1. polar Pca2₁ orthorhombic ZrO<sub>2</sub>, (001) film at +2% biaxial strain, single domain, axis 1 the long one and 3 along the polarization as counted from fluorite: DFT (PBEsol) (remark: not checked against measurements) C<sub>44</sub> 78 GPa, C<sub>55</sub> 67 GPa, C<sub>66</sub> 98 GPa
2. polar Pca2₁ orthorhombic HfO<sub>2</sub>, (111) film at 0% biaxial strain, single domain, axis 1 the long one and 3 along the polarization as counted from fluorite: DFT (r2SCAN) (remark: not checked against measurements) C<sub>44</sub> 98 GPa, C<sub>55</sub> 94 GPa, C<sub>66</sub> 138 GPa
3. polar orthorhombic (Pca21) Hf<sub>0.5</sub>Zr<sub>0.5</sub>O<sub>2</sub> with In on 12.5% of the cation sites and compensating vacancies on 3.12% of the O sites, stress-free, one quasi-random Hf14Zr14In4O62 cell, single domain, axis 1 the long one and 3 along the polarization as counted from fluorite: DFT (LDA) (remark: not checked against measurements; the polar phase is strongly distorted) C<sub>44</sub> 64 GPa, C<sub>55</sub> 55 GPa, C<sub>66</sub> 91 GPa
4. polar orthorhombic (Pca21) ZrO2 with Gd on 6.25% of the cation sites, Ti on 3.12% of the cation sites and compensating vacancies on 1.56% of the O sites, stress-free, one quasi-random Zr29Gd2TiO63 cell, single domain, axis 1 the long one and 3 along the polarization as counted from fluorite: DFT (LDA) (remark: not checked against measurements) C<sub>44</sub> 76 GPa, C<sub>55</sub> 77 GPa, C<sub>66</sub> 112 GPa
5. polar orthorhombic (Pca21) HfO2 with Al on 6.25% of the cation sites and Ta on 6.25% of the cation sites, (001) film at -2% biaxial strain, one quasi-random Hf28Al2Ta2O64 cell, single domain, axis 1 the long one and 3 along the polarization as counted from fluorite: DFT (LDA) (remark: not checked against measurements) C<sub>44</sub> 95 GPa, C<sub>55</sub> 100 GPa, C<sub>66</sub> 125 GPa
6. HfO<sub>2</sub> (polar orthorhombic, Pca2_1) with La on 6.25% of cation sites and O-site vacancies of which 1.56% of O sites are compensating and 3.12% uncompensated, stress-free, one quasi-random Hf30La2O61 cell, single domain, axis 1 the long one and 3 along the polarization as counted from fluorite: r2SCAN+rVV10 (remark: not checked against measurements) C<sub>44</sub> 91 GPa, C<sub>55</sub> 85 GPa, C<sub>66</sub> 117 GPa
7. polar orthorhombic (Pca21) HfO<sub>2</sub> with Sr on 6.25% of the cation sites and compensating vacancies on 3.12% of the O sites, (111) film at +2% biaxial strain, one quasi-random Hf30Sr2O62 cell, single domain, axis 1 the long one and 3 along the polarization as counted from fluorite: DFT (PBEsol) (remark: not checked against measurements; the polar phase is strongly distorted) C<sub>44</sub> 71 GPa, C<sub>55</sub> 51 GPa, C<sub>66</sub> 51 GPa
8. polar orthorhombic ZrO<sub>2</sub> (space group Pca2_1) with 6.25% of the cations replaced by Sc and 6.25% by Nb, stress-free, one quasi-random Zr28Sc2Nb2O64 cell, single domain, axis 1 the long one and 3 along the polarization as counted from fluorite: DFT (LDA) (remark: not checked against measurements) C<sub>44</sub> 85 GPa, C<sub>55</sub> 92 GPa, C<sub>66</sub> 129 GPa
9. polar orthorhombic ZrO<sub>2</sub> (space group Pca2_1) with 3.12% of the cations replaced by Zn and 3.12% by W, stress-free, one quasi-random Zr30ZnWO64 cell, single domain, axis 1 the long one and 3 along the polarization as counted from fluorite: r2SCAN+rVV10 (remark: not checked against measurements) C<sub>44</sub> 83 GPa, C<sub>55</sub> 83 GPa, C<sub>66</sub> 113 GPa
10. polar orthorhombic Hf<sub>0.5</sub>Zr<sub>0.5</sub>O<sub>2</sub> with Ge substituting for 6.25% of the cations, (111) film at 0% biaxial strain, one quasi-random Hf15Zr15Ge2O64 cell, single domain, axis 1 the long one and 3 along the polarization as counted from fluorite: DFT (r2SCAN) (remark: not checked against measurements) C<sub>44</sub> 83 GPa, C<sub>55</sub> 57 GPa, C<sub>66</sub> 102 GPa
11. polar orthorhombic (Pca21) HfO<sub>2</sub> with B on 12.5% of the cation sites and compensating vacancies on 3.12% of the O sites, stress-free, one quasi-random Hf28B4O62 cell, single domain, axis 1 the long one and 3 along the polarization as counted from fluorite: DFT (LDA) (remark: not checked against measurements) C<sub>44</sub> 68 GPa, C<sub>55</sub> 70 GPa, C<sub>66</sub> 76 GPa
12. polar orthorhombic HfO<sub>2</sub> (space group Pca2_1) with 6.25% of the cations replaced by La and 6.25% by Ta, (001) film at +2% biaxial strain, one quasi-random Hf28La2Ta2O64 cell, single domain, axis 1 the long one and 3 along the polarization as counted from fluorite: DFT (r2SCAN) (remark: not checked against measurements) C<sub>44</sub> 81 GPa, C<sub>55</sub> 41 GPa, C<sub>66</sub> 89 GPa
13. polar orthorhombic (Pca21) ZrO<sub>2</sub> with Ba on 6.25% of the cation sites and compensating vacancies on 3.12% of the O sites, stress-free, one quasi-random Zr30Ba2O62 cell, single domain, axis 1 the long one and 3 along the polarization as counted from fluorite: DFT (r2SCAN) (remark: not checked against measurements) C<sub>44</sub> 79 GPa, C<sub>55</sub> 68 GPa, C<sub>66</sub> 91 GPa
14. polar Pca2₁ orthorhombic Hf<sub>0.5</sub>Zr<sub>0.5</sub>O<sub>2</sub>, (011) film at -1% biaxial strain, one quasi-random Hf16Zr16O64 cell, single domain, axis 1 the long one and 3 along the polarization as counted from fluorite: DFT (PBEsol) (remark: not checked against measurements) C<sub>44</sub> 87 GPa, C<sub>55</sub> 94 GPa, C<sub>66</sub> 133 GPa
15. polar orthorhombic ZrO<sub>2</sub> with Te substituting for 6.25% of the cations, stress-free, one quasi-random Zr30Te2O64 cell, single domain, axis 1 the long one and 3 along the polarization as counted from fluorite: hybrid DFT (HSE06) (remark: not checked against measurements) C<sub>44</sub> 88 GPa, C<sub>55</sub> 82 GPa, C<sub>66</sub> 113 GPa
16. polar orthorhombic (Pca21) ZrO2 with Si on 3.12% of the cation sites and uncompensated vacancies on 3.12% of the O sites, stress-free, one quasi-random Zr31SiO62 cell, single domain, axis 1 the long one and 3 along the polarization as counted from fluorite: DFT (PBEsol) (remark: not checked against measurements) C<sub>44</sub> 80 GPa, C<sub>55</sub> 76 GPa, C<sub>66</sub> 111 GPa